Calculated properties

DD-r2SCAN predicts that a defect pair of tantalum substituting for hafnium and aluminum substituting for hafnium (Ta_Hf–Al_Hf) in monoclinic HfO2 (P2_1/c) (most stable configuration of each charge state) (remark: the supercell may bias an open shell's anisotropy; not checked against measurements) has a lowest principal elastic dipole moment at charge -1 and EF = Ev (positive sign: defect expands the lattice) of -21.8 eV, an intermediate principal value of the elastic dipole tensor (positive = expansive) for charge state -1, Fermi level at the VBM of -4.2 eV and a largest elastic dipole eigenvalue at charge -1, Fermi energy at the valence-band maximum (positive if the lattice expands) of -2.1 eV.

PBEsol gives the band of the bend of OH bonded to Si (mixed with the Si-O stretch of O bonded to Hf and Si; Si-O stretch of OH bonded to Si; the higher in wavenumber of 2 such; one mode per cell) at the reacting site after the step O-H* + (O)2Hf(C5H5)(NMe2)* → (O)3Hf(C5H5)* + HNMe2 (earlier: HfCp(NMe2)3 binds at O-H and loses NMe2 as HNMe2, then the grafted group loses NMe2 as HNMe2 to another O-H) on amorphous SiO2 with 4.1 OH/nm² (in-plane cell area of 1.5 nm²) (remark: not checked against measurements; one small patch, and a learned potential made the glass; the product may have lower forms; rough, from few k-points) a per-cell infrared absorption intensity summed over x and y in the surface plane of 260 km/mol.